Simulation summary

Within EAM (force field), orthorhombic Co-Ni compound CoNi in Pmma (P = 5 GPa) is found to have a volume of 10.7 Å³ per atom.